First-principles data

* film of ScGe on AlP (110): r2SCAN with HSE06 band edges (remark: this method failed its lab check) n-type barrier height 0.87 eV, p-type barrier height 1.38 eV
* film of OsB$_2$ on BAs (001): r2SCAN with HSE06 band edges (remark: this method failed its lab check) n-type barrier height 1.27 eV, p-type barrier height 0.49 eV
* MoSSe monolayer (Se side down) contacted by Mo (110): r2SCAN+rVV10 with HSE06 band edges (remark: this method failed a lab check: a barrier's change between two contacts, against spectra) n-type barrier height 0.867 eV, p-type barrier height 1.081 eV
* film of Cr$_3$Si on Ge (001): r2SCAN with HSE06 band edges n-type barrier height 0.49 eV, p-type barrier height 0.16 eV
* largely disordered WY on amorphous HfO2 with 2 O/nm² between them: DFT-r2SCAN (remark: a learned potential made the glass; this method failed its lab check) metal gate effective work function 3.422 eV
* film of NiGa on GaN (0001): r2SCAN with HSE06 band edges (remark: this method failed its lab check) n-type barrier height 1.33 eV, p-type barrier height 1.82 eV
* interface between amorphous Y$_{0.7}$Hf$_{0.3}$O$_{1.65}$ and InGaAs$_2$: r2SCAN with hybrid band edges (remark: a learned potential made the glass; this method failed its lab check) conduction band offset (CBO, Y$_{0.7}$Hf$_{0.3}$O$_{1.65}$ relative to InGaAs$_2$) 2.789 eV, valence band offset (VBO, barrier for holes) 2.582 eV
* cubic BaS (100) with a cubic CrN (100) overlayer: r2SCAN+rVV10 with HSE06 band edges band offset VBM(CrN) − VBM(BaS) 1.08 eV, band offset CBM(CrN) − CBM(BaS) -0.37 eV
* Cd (0001) on YB$_6$ (111): r2SCAN+rVV10 work of separation 0.79 J/m², W$_{ad}$ (capped at 2γ_metal) 0.79 J/m², equilibrium contact angle 43 degrees, interfacial separation 2.41 Å
* L10 MnPt (101) contact to rhombohedral ZnPtF$_6$ (01-12): r2SCAN+rVV10 with HSE06 band edges (remark: this method failed a lab check: a barrier's change between two metals on one substrate) n-type barrier height 2.24 eV, p-type barrier height 2.03 eV
* trigonal Te (10-10) with a hexagonal LiO (11-20) overlayer: r2SCAN+rVV10 with HSE06 band edges band offset VBM(LiO) − VBM(Te) -1.77 eV, band offset CBM(LiO) − CBM(Te) 2.18 eV
* P-4m2 AlInP2(100) [zincblende (110)] on P-4m2 Ga2AsP(112) [zincblende (110)], fit 4: r2SCAN+rVV10 work of separation 2.07 J/m², minimum distance across the interface 2.35 Å, interface dipole 0.01 eV
* cation-ordered rock-salt Li$_3$NbO$_4$ (110) with a tetragonal SrGa$_4$ (112) overlayer: r2SCAN+rVV10 minimum interfacial distance 2.04 Å, interface dipole 1.00 eV
* In$_{0.25}$Ga$_{0.75}$N/GaN(0001) heterojunction with an interfacial O_N defect, 2.85×10¹⁴ atoms/cm²: DFT-HSE06 impurity segregation energy (interface minus bulk GaN) -0.47 eV, impurity segregation energy (interface minus bulk In$_{0.25}$Ga$_{0.75}$N) 0.03 eV, energy change on moving the impurity from the interior of GaN to the interior of In$_{0.25}$Ga$_{0.75}$N -0.50 eV
* film of NiSi on In$_2$AsP (001): DFT-r2SCAN γ$_{int}$ 1.26 J/m²
* In0.875Al0.125As/In0.1875Ga0.8125As0.5625Sb0.4375 on InP(001): HSE06 + SOC band offset CBM(In$_{0.1875}$Ga$_{0.8125}$As$_{0.5625}$Sb$_{0.4375}$) − CBM(In$_{0.875}$Al$_{0.125}$As) 0.333 eV, band offset VBM(In$_{0.875}$Al$_{0.125}$As) − VBM(In$_{0.1875}$Ga$_{0.8125}$As$_{0.5625}$Sb$_{0.4375}$) -0.357 eV, computed band gap E$_g$ of In$_{0.875}$Al$_{0.125}$As 0.600 eV, computed band gap E$_g$ of In$_{0.1875}$Ga$_{0.8125}$As$_{0.5625}$Sb$_{0.4375}$ 0.576 eV
* Ag (111) on LaPO$_4$ (001): r2SCAN+rVV10 (remark: this method failed a lab check: a work of adhesion's change between two substrates) work of separation 0.58 J/m², W$_{ad}$ (capped at 2γ_metal) 0.58 J/m², equilibrium contact angle 122 degrees
* P63/mmc La(0001) on P-4m2 InGaP2(112) [zincblende (110)]: r2SCAN+rVV10 minimum interfacial distance 2.87 Å, interface dipole -1.08 eV
* Fe(110) on TaN-ended TaN(10−11) (tungsten carbide structure): r2SCAN+rVV10 work of separation 4.08 J/m², W$_{ad}$ (capped at 2γ_metal) 4.08 J/m², equilibrium contact angle 64 degrees, interfacial separation 1.96 Å
* film of CuTe on c-BN (110): r2SCAN with HSE06 band edges (remark: this method failed its lab check) n-type barrier height 2.73 eV, p-type barrier height 3.06 eV
* hexagonal PbI$_2$ (0001) [4H polytype] with a hexagonal Si$_3$N$_4$ (0001) overlayer: r2SCAN+rVV10 with HSE06 band edges band offset VBM(Si$_3$N$_4$) − VBM(PbI$_2$) 1.12 eV
* Fm-3m TiN(100) on Pm-3m Ca3SnO(100): r2SCAN+rVV10 with HSE06 band edges (remark: this method failed a lab check: a barrier's change between two metals on one substrate) n-type barrier height 0.62 eV, p-type barrier height -0.38 eV
* I41/a ZrGeO4(001) on I-42d SiO2(001): r2SCAN+rVV10 with HSE06 band edges band offset VBM(ZrGeO$_4$) − VBM(SiO$_2$) 0.70 eV, band offset CBM(ZrGeO$_4$) − CBM(SiO$_2$) -1.31 eV
* cubic CoAl$_2$O$_4$ (111) with a delafossite PtCoO$_2$ (0001) overlayer: r2SCAN+rVV10 (remark: this method failed a lab check: work of separation) work of separation 2.08 J/m²